rev-vdW-DF2 run on F/Pt(111) adlayer system with atomic F, cell cross-section 1.29 nm^2 (remark: at best metastable in rev-vdW-DF2; may be far too high, as forms that rebuild the surface were set aside) finished: adlayer formation energy per adsorbate at 19.4/nm², with gas-phase F2 as the reference state = -1.13 eV
optB88-vdW//rev-vdW-DF2 run on BH/Mo(110), cell cross-section 1.12 nm^2 (remark: at best metastable in rev-vdW-DF2) finished: mean reaction energy per adsorbate for forming the adlayer from BH3(g) and H2(g), at 23.2 nm⁻² = -1.25 eV
RPBE//rev-vdW-DF2 run on O adatom layer on the Si-terminated (111) face of C54-type TiSi2, cell cross-section 1.36 nm^2 (remark: not checked against measurements; the surface itself rearranges; lies above a mixture of thinner and denser layers in rev-vdW-DF2) finished: adlayer formation energy per adsorbate at 2.2/nm², with gas-phase O2 as the reference state = -3.13 eV, adlayer formation energy per adsorbate at 4.4/nm², with gas-phase O2 as the reference state = -3.12 eV, adlayer formation energy per adsorbate at 6.6/nm², with gas-phase O2 as the reference state = -3.26 eV, adlayer formation energy per adsorbate at 8.8/nm², with gas-phase O2 as the reference state = -3.20 eV, adlayer formation energy per adsorbate at 11.0/nm², with gas-phase O2 as the reference state = -3.19 eV, adlayer formation energy per adsorbate at 13.2/nm², with gas-phase O2 as the reference state = -3.27 eV
rev-vdW-DF2 run on OH adsorbed on Al/Co-terminated CoAl(110), cell cross-section 0.91 nm^2 (remark: not checked against measurements; the surface itself rearranges) finished: mean reaction energy per adsorbate for forming the adlayer from H2O(g) and H2(g), at 17.6 nm⁻² = -0.71 eV
r2SCAN+rVV10//rev-vdW-DF2 run on an adlayer of atomic Ni on Ni-terminated δ-Ni2Si(100) (axes b < a < c), 1.05 nm² cell (remark: not checked against measurements; the surface itself rearranges; lies above a mixture of thinner and denser layers in rev-vdW-DF2; may include the slab's own magnetism) finished: average formation energy per adsorbate at a coverage of 19.1 nm⁻², relative to bulk Ni = 0.25 eV
rev-vdW-DF2 run on CN/NbSi2(10-12) adlayer system with Si termination, cell cross-section 1.53 nm^2 (remark: not checked against measurements; the surface itself rearranges; may be far too high, as forms that rebuild the surface were set aside) finished: average formation energy per adsorbate at a coverage of 12.4 nm⁻², relative to gas-phase CH4, NH3 and H2 = 2.44 eV
rev-vdW-DF2 run on adlayer of Me-amd on Si-terminated MnP-type RhSi(011) (axes b < a < c), 1.58 nm² cell, Me-amd: N,N'-dimethylacetamidinate (remark: not checked against measurements) finished: average formation energy per adsorbate at a coverage of 0.6 nm⁻², relative to gas-phase CH4, NH3 and H2 = 2.61 eV, average formation energy per adsorbate at a coverage of 1.3 nm⁻², relative to gas-phase CH4, NH3 and H2 = 2.69 eV, average formation energy per adsorbate at a coverage of 1.9 nm⁻², relative to gas-phase CH4, NH3 and H2 = 2.74 eV, average formation energy per adsorbate at a coverage of 2.5 nm⁻², relative to gas-phase CH4, NH3 and H2 = 2.82 eV, average formation energy per adsorbate at a coverage of 3.2 nm⁻², relative to gas-phase CH4, NH3 and H2 = 2.96 eV, average formation energy per adsorbate at a coverage of 3.8 nm⁻², relative to gas-phase CH4, NH3 and H2 = 3.23 eV
optB88-vdW//rev-vdW-DF2 run on SiH overlayer on NiSi(010) (mixed Ni/Si termination, b < a < c), cell cross-section 1.16 nm^2 (remark: not checked against measurements; lies above a mixture of thinner and denser layers in rev-vdW-DF2) finished: mean reaction energy per adsorbate for forming the adlayer from SiH4(g) and H2(g), at 3.5 nm⁻² = -0.81 eV, mean reaction energy per adsorbate for forming the adlayer from SiH4(g) and H2(g), at 8.7 nm⁻² = -0.62 eV, mean reaction energy per adsorbate for forming the adlayer from SiH4(g) and H2(g), at 10.4 nm⁻² = -0.50 eV
RPBE//rev-vdW-DF2 run on an adlayer of SiF on Si-terminated tetragonal WSi2(112), 1.24 nm² cell (remark: not checked against measurements; lies above a mixture of thinner and denser layers in rev-vdW-DF2; may be far too high, as forms that rebuild the surface were set aside) finished: average formation energy per adsorbate at a coverage of 6.4 nm⁻², relative to gas-phase HF, SiH4 and H2 = -0.91 eV
rev-vdW-DF2 run on adlayer of ScCp on Sc/Si-terminated ScSi(010) (axes c < a < b), cell cross-section 1.16 nm^2 (remark: not checked against measurements) finished: mean formation energy per adsorbate at 0.9 per nm², against Sc(s), CH4(g) and H2(g) = 4.53 eV, mean formation energy per adsorbate at 3.4 per nm², against Sc(s), CH4(g) and H2(g) = 3.79 eV, mean formation energy per adsorbate at 4.3 per nm², against Sc(s), CH4(g) and H2(g) = 3.83 eV
RPBE//rev-vdW-DF2 run on N/Ti-terminated TiN(100) with an adlayer of C atoms, cell cross-section 1.07 nm^2 (remark: not checked against measurements) finished: mean reaction energy per adsorbate for forming the adlayer from CH4(g) and H2(g), at 0.9 nm⁻² = 3.57 eV, mean reaction energy per adsorbate for forming the adlayer from CH4(g) and H2(g), at 3.7 nm⁻² = 3.62 eV
r2SCAN+rVV10//rev-vdW-DF2 run on CHC/CoSi2(111) adlayer system with Si termination, cell cross-section 1.12 nm^2 (remark: not checked against measurements; the surface itself rearranges; may be far too high, as forms that rebuild the surface were set aside) finished: mean reaction energy per adsorbate for forming the adlayer from CH4(g) and H2(g), at 15.2 nm⁻² = 4.39 eV
r2SCAN+rVV10//rev-vdW-DF2 run on an adlayer of Cp on Si-terminated Mo3Si(110), 2.03 nm² cell (remark: not checked against measurements) finished: mean reaction energy per adsorbate for forming the adlayer from CH4(g) and H2(g), at 3.9 nm⁻² = 6.26 eV, mean reaction energy per adsorbate for forming the adlayer from CH4(g) and H2(g), at 4.4 nm⁻² = 6.38 eV, mean reaction energy per adsorbate for forming the adlayer from CH4(g) and H2(g), at 4.9 nm⁻² = 6.58 eV, mean reaction energy per adsorbate for forming the adlayer from CH4(g) and H2(g), at 5.9 nm⁻² = 6.82 eV
r2SCAN+rVV10//rev-vdW-DF2 run on an adlayer of CH on Ir(111), 1.03 nm² cell finished: mean reaction energy per adsorbate for forming the adlayer from CH4(g) and H2(g), at 13.6 nm⁻² = 1.06 eV, mean reaction energy per adsorbate for forming the adlayer from CH4(g) and H2(g), at 15.5 nm⁻² = 1.21 eV
optB88-vdW//rev-vdW-DF2 run on an adlayer of atomic Cl on Al-terminated Al3Ta(110), 1.4 nm² cell (remark: not checked against measurements; the surface itself rearranges; at best metastable in rev-vdW-DF2; lies above a mixture of thinner and denser layers in rev-vdW-DF2; may be far too high, as forms that rebuild the surface were set aside) finished: adlayer formation energy per adsorbate at 10.8/nm², with gas-phase Cl2 as the reference state = -1.99 eV, adlayer formation energy per adsorbate at 11.5/nm², with gas-phase Cl2 as the reference state = -1.91 eV
rev-vdW-DF2 run on Al/Rh-terminated RhAl(110) with an adlayer of O atoms, cell cross-section 1.01 nm^2 (remark: not checked against measurements; the surface itself rearranges; at best metastable in rev-vdW-DF2; may be far too high, as forms that rebuild the surface were set aside) finished: adlayer formation energy per adsorbate at 15.8/nm², with gas-phase O2 as the reference state = -2.55 eV
RPBE//rev-vdW-DF2 run on NH adsorbed on Al/Ni-terminated NiAl(110), cell cross-section 0.94 nm^2 (remark: not checked against measurements) finished: mean reaction energy per adsorbate for forming the adlayer from NH3(g) and H2(g), at 1.1 nm⁻² = 0.18 eV, mean reaction energy per adsorbate for forming the adlayer from NH3(g) and H2(g), at 6.4 nm⁻² = 0.08 eV, mean reaction energy per adsorbate for forming the adlayer from NH3(g) and H2(g), at 8.5 nm⁻² = 0.06 eV
r2SCAN+rVV10//rev-vdW-DF2 run on layer of adsorbed N(CH3)2 on Si-terminated hexagonal MoSi2(10-11), cell cross-section 1.07 nm^2 (remark: not checked against measurements; the surface itself rearranges) finished: average formation energy per adsorbate at a coverage of 3.7 nm⁻², relative to gas-phase CH4, NH3 and H2 = 1.26 eV, average formation energy per adsorbate at a coverage of 4.7 nm⁻², relative to gas-phase CH4, NH3 and H2 = 1.38 eV, average formation energy per adsorbate at a coverage of 5.6 nm⁻², relative to gas-phase CH4, NH3 and H2 = 1.58 eV, average formation energy per adsorbate at a coverage of 6.6 nm⁻², relative to gas-phase CH4, NH3 and H2 = 2.00 eV
RPBE//rev-vdW-DF2 run on adlayer of tmm on Ru(10-15), 1.35 nm² cell, tmm: trimethylenemethane (remark: a forced packing, past saturation) finished: mean reaction energy per adsorbate for forming the adlayer from CH4(g) and H2(g), at 4.4 nm⁻² = 4.99 eV, mean reaction energy per adsorbate for forming the adlayer from CH4(g) and H2(g), at 5.2 nm⁻² = 5.58 eV
r2SCAN+rVV10//rev-vdW-DF2 run on an adlayer of acac on Si-terminated NiSi2(111), 1.15 nm² cell, acac: acetylacetonate (remark: not checked against measurements) finished: average formation energy per adsorbate at a coverage of 0.9 nm⁻², relative to gas-phase CH4, H2O and H2 = 4.54 eV, average formation energy per adsorbate at a coverage of 1.7 nm⁻², relative to gas-phase CH4, H2O and H2 = 4.61 eV, average formation energy per adsorbate at a coverage of 2.6 nm⁻², relative to gas-phase CH4, H2O and H2 = 4.80 eV, average formation energy per adsorbate at a coverage of 3.5 nm⁻², relative to gas-phase CH4, H2O and H2 = 4.97 eV, average formation energy per adsorbate at a coverage of 4.3 nm⁻², relative to gas-phase CH4, H2O and H2 = 5.05 eV, average formation energy per adsorbate at a coverage of 5.2 nm⁻², relative to gas-phase CH4, H2O and H2 = 5.23 eV
rev-vdW-DF2 run on Co/Si-terminated CoSi(100) with an adlayer of I atoms, cell cross-section 1.17 nm^2 (remark: not checked against measurements) finished: adlayer formation energy per adsorbate at 0.9/nm², with gas-phase I2 as the reference state = -1.59 eV, adlayer formation energy per adsorbate at 1.7/nm², with gas-phase I2 as the reference state = -1.61 eV, adlayer formation energy per adsorbate at 2.6/nm², with gas-phase I2 as the reference state = -1.60 eV, adlayer formation energy per adsorbate at 3.4/nm², with gas-phase I2 as the reference state = -1.61 eV, adlayer formation energy per adsorbate at 4.3/nm², with gas-phase I2 as the reference state = -1.61 eV, adlayer formation energy per adsorbate at 5.1/nm², with gas-phase I2 as the reference state = -1.62 eV
rev-vdW-DF2 run on layer of NH adsorbed on the nitrogen-terminated (10-11) face of epsilon-TaN, cell cross-section 1.12 nm^2 (remark: not checked against measurements; the surface itself rearranges) finished: mean reaction energy per adsorbate for forming the adlayer from NH3(g) and H2(g), at 12.5 nm⁻² = 0.08 eV
optB88-vdW//rev-vdW-DF2 run on adlayer of iPr-amd on Ni(111), 1.32 nm² cell, iPr-amd: N,N'-diisopropylacetamidinate (remark: not checked against measurements) finished: average formation energy per adsorbate at a coverage of 0.8 nm⁻², relative to gas-phase CH4, NH3 and H2 = 5.18 eV, average formation energy per adsorbate at a coverage of 1.5 nm⁻², relative to gas-phase CH4, NH3 and H2 = 5.16 eV, average formation energy per adsorbate at a coverage of 2.3 nm⁻², relative to gas-phase CH4, NH3 and H2 = 5.99 eV
rev-vdW-DF2 run on an adlayer of atomic O on W(110), 1.14 nm² cell (remark: the surface itself rearranges; lies above a mixture of thinner and denser layers in rev-vdW-DF2) finished: adlayer formation energy per adsorbate at 17.6/nm², with gas-phase O2 as the reference state = -3.47 eV
r2SCAN+rVV10//rev-vdW-DF2 run on IrSi(011) (Si termination, axes b < a < c) with a SiH adlayer, cell cross-section 1.57 nm^2 (remark: not checked against measurements) finished: mean reaction energy per adsorbate for forming the adlayer from SiH4(g) and H2(g), at 0.6 nm⁻² = -1.03 eV, mean reaction energy per adsorbate for forming the adlayer from SiH4(g) and H2(g), at 2.5 nm⁻² = -1.39 eV, mean reaction energy per adsorbate for forming the adlayer from SiH4(g) and H2(g), at 5.7 nm⁻² = -1.20 eV, mean reaction energy per adsorbate for forming the adlayer from SiH4(g) and H2(g), at 6.4 nm⁻² = -1.11 eV, mean reaction energy per adsorbate for forming the adlayer from SiH4(g) and H2(g), at 7.6 nm⁻² = -0.95 eV, mean reaction energy per adsorbate for forming the adlayer from SiH4(g) and H2(g), at 12.7 nm⁻² = -0.52 eV
RPBE//rev-vdW-DF2 run on adlayer of Me-amd on Al-terminated RuAl(100), 1.61 nm² cell, Me-amd: N,N'-dimethylacetamidinate (remark: not checked against measurements; a forced packing, past saturation) finished: average formation energy per adsorbate at a coverage of 4.3 nm⁻², relative to gas-phase CH4, NH3 and H2 = 5.68 eV
rev-vdW-DF2 run on CH3C/Rh(211), cell cross-section 1.07 nm^2 finished: mean reaction energy per adsorbate for forming the adlayer from CH4(g) and H2(g), at 0.9 nm⁻² = 0.93 eV, mean reaction energy per adsorbate for forming the adlayer from CH4(g) and H2(g), at 2.8 nm⁻² = 0.92 eV, mean reaction energy per adsorbate for forming the adlayer from CH4(g) and H2(g), at 3.7 nm⁻² = 0.95 eV, mean reaction energy per adsorbate for forming the adlayer from CH4(g) and H2(g), at 5.6 nm⁻² = 1.02 eV, mean reaction energy per adsorbate for forming the adlayer from CH4(g) and H2(g), at 7.5 nm⁻² = 1.12 eV, mean reaction energy per adsorbate for forming the adlayer from CH4(g) and H2(g), at 8.4 nm⁻² = 1.26 eV
rev-vdW-DF2 run on an adlayer of N(CH3)2 on Al/Ir-terminated IrAl(110), 1.02 nm² cell (remark: not checked against measurements) finished: average formation energy per adsorbate at a coverage of 1.0 nm⁻², relative to gas-phase CH4, NH3 and H2 = 1.36 eV, average formation energy per adsorbate at a coverage of 2.0 nm⁻², relative to gas-phase CH4, NH3 and H2 = 1.32 eV, average formation energy per adsorbate at a coverage of 2.9 nm⁻², relative to gas-phase CH4, NH3 and H2 = 1.33 eV, average formation energy per adsorbate at a coverage of 3.9 nm⁻², relative to gas-phase CH4, NH3 and H2 = 1.32 eV, average formation energy per adsorbate at a coverage of 4.9 nm⁻², relative to gas-phase CH4, NH3 and H2 = 1.74 eV, average formation energy per adsorbate at a coverage of 5.9 nm⁻², relative to gas-phase CH4, NH3 and H2 = 2.06 eV
RPBE//rev-vdW-DF2 run on Si/Ti-terminated Ti5Si3(0001) with an adlayer of F atoms, cell cross-section 1.44 nm^2 (remark: not checked against measurements; the surface itself rearranges; at best metastable in rev-vdW-DF2; its magnetic state may differ from rev-vdW-DF2's; the program warned about an electronic state; may be far too high, as forms that rebuild the surface were set aside) finished: adlayer formation energy per adsorbate at 18.1/nm², with gas-phase F2 as the reference state = -3.26 eV
rev-vdW-DF2 run on layer of F adatoms on Si-terminated ZrSi2(021) (lattice parameters c < a < b), cell cross-section 0.92 nm^2 (remark: not checked against measurements; the surface itself rearranges; lies above a mixture of thinner and denser layers in rev-vdW-DF2) finished: adlayer formation energy per adsorbate at 8.7/nm², with gas-phase F2 as the reference state = -4.03 eV
RPBE//rev-vdW-DF2 run on adlayer of atomic N on Mo/N-terminated β-Mo2N(001), cell cross-section 1.08 nm^2 (remark: not checked against measurements; lies above a mixture of thinner and denser layers in rev-vdW-DF2) finished: adlayer formation energy per adsorbate at 3.7/nm², with gas-phase N2 as the reference state = -0.61 eV
RPBE//rev-vdW-DF2 run on an adlayer of iPr-amd on Cu(111), 1.41 nm² cell, iPr-amd: N,N'-diisopropylacetamidinate (remark: not checked against measurements; the surface itself rearranges; at best metastable in rev-vdW-DF2; a forced packing, past saturation) finished: average formation energy per adsorbate at a coverage of 2.8 nm⁻², relative to gas-phase CH4, NH3 and H2 = 13.00 eV